Calculated properties

According to r2SCAN, the F<sub>i</sub>-Zn<sub>Ga</sub> complex in alpha-GaN (lowest-energy configuration for each charge state) (remark: not checked against measurements) has a trace of the relaxation volume tensor for q = -1, E<sub>F</sub> at the VBM of 11.4 Å3, a V<sub>rel</sub> (q = -1, E<sub>F</sub> = CBM) of 5.7 Å3, a biaxial strain coefficient of the formation energy ((001) plane, tensile strain positive) in charge state -1, Fermi energy at the valence-band maximum of -135 meV/%, a strain sensitivity of the defect formation energy under [100] uniaxial tensile stress, signed minimum over orientations (q = -1, Fermi level at VBM) of -51 meV/% and a strain coefficient of the formation energy (tension positive) for uniaxial loading along [100] with free lateral relaxation, most positive over orientations, charge -1, Fermi level at E<sub>V</sub> of -43 meV/%.
At the LAK on r2SCAN geometries level, an O atom (bonded to 4 In and 1 Zn; 3.16 Å from the defect) at an O vacancy holding two H (charge +2; as one H on metal and a hydroxyl; the missing O was bonded to 2 In and 2 Zn; nearest metals In at 1.9 Å, Zn at 2.1 Å, Zn at 2.2 Å, In at 2.6 Å and Zn at 3.7 Å) in non-crystalline In–Ga–Zn oxide with [In]:[Ga]:[Zn] = 5:1:3 (remark: such values missed their lab check; a learned potential made the glass) shows a ¹⁷O NMR quadrupolar coupling parameter C_Q of -2.12 MHz.